Crystal & Space group & Functional & Remark & Heat of formation [eV/atom] \\
\hline
In$_2$CoNi$_9$ & P4/mmm, no. 123 & DFT (PBEsol) & - & 0.0 \\
Cr$_2$Co$_3$ & I4/mmm, no. 139 & DFT (PBEsol) & - & 0.0 \\
W3Si5C8 & P3m1 & SCAN & doubtful: it includes the strain energy of another functional's geometry & 0.2 \\
PbSn$_2$Zn$_2$Te$_5$ & I4mm, no. 107 & DFT (PBEsol) & - & -0.2 \\
CaAuBi & P4/nmm, no. 129 & OFR2 & - & -0.6 \\
LiAg2SbSe4 & I-4 & DFT (PBEsol) & - & -0.3 \\
C$_6$H$_{11}$NS$_5$ & P1, no. 1 & DFT-LDA & doubtful: it includes the strain energy of another functional's geometry & -0.1 \\
Mn$_3$Ga$_5$ & Pmmm, no. 47 & SevenNet-l3i5 (machine-learned potential) & - & -0.1 \\
BaAu$_5$Zn & I$\bar{4}$m2, no. 119 & r²SCAN+rVV10 & doubtful: it includes the strain energy of another functional's geometry & -0.4 \\
ZnInSbTe & R3m, no. 160 & optPBE-vdW & - & -0.3 \\
Nb$_4$SiC$_2$P & P$\bar{6}$m2, no. 187 & RPA@r²SCAN & - & -0.7 \\
CaSeF$_6$ & C2/m, no. 12 & PET-MAD-S 1.6 (machine-learned potential) & - & -2.6 \\
HfTaSe$_4$ & C2/m, no. 12 & r²SCAN+rVV10 & - & -1.2 \\
Fe$_5$PdNi$_6$ & Cmmm, no. 65 & MACE-MPA-0 (machine-learned potential) & - & 0.0 \\
K$_2$CaCd$_2$Te$_4$ & C2/m, no. 12 & r2SCAN meta-GGA & - & -1.1 \\
RuNi$_3$Cu$_3$Al & R3m, no. 160 & SevenNet-0 (machine-learned potential) & - & -0.1 \\